Formula; Symmetry; Case; Theory; Remark; Result; experiment
RbNb4O6; P4/mmm; -; r2SCAN; -; volume 13.1 Å³/atom; -
Zn2Ni3SbO8; P4332; -; r2SCAN; -; calculated least direct gap 0.40 eV; -
double perovskite Ba2YBiO6; -; gap: HSE06, wavelength: 589, thickness: 500; r²SCAN with spin-orbit coupling, by independent particles and with the shift to HSE06's gap, where absorption reaches 1 per μm; 0.49 eV above the gap; photon energy at which absorption reaches 1 per μm with spin-orbit coupling 4.46 eV; -
BiSc6S4; P63/mmc; -; r²SCAN+rVV10; -; bulk modulus 90 GPa; -
Zn2SeS; P-4m2; (100) surface; band alignment in G0W0 (on r²SCAN's bands); -; ionisation energy by G0W0 6.99 eV; -
Ta3W13; Pm-3m; (110) surface; r2SCAN; -; surface energy 3.43 J/m2; -
SrIn3; P63/mmc; -; r²SCAN+rVV10; -; volume 28.1 Å³/atom; -
wurtzite-stannite Cu2HgGeS4; Pmn21; -; HSE06; -; "calculated least direct gap 1.19 eV; calculated band gap with spin-orbit coupling 1.18 eV"; band gap 1.6 eV (high-temperature orthorhombic)
δ-gallium(II) selenide; P63mc; Ru replacing Se; the study of a defect (r²SCAN+rVV10, against HSE06's band edges); -; defect's formation energy in mid-gap, under the growth that favours it 3.59 eV; -
Y3Fe4Al2; P-1; -; r2SCAN; -; volume 17.9 Å³/atom; -
fcc ruthenium monohydride; -; (3 1 1) face; r2SCAN; -; work function 5.56 eV; -
MgIr3; Imm2; -; r2SCAN; -; energy of the cheapest swap of two unlike atoms 1.70 eV; -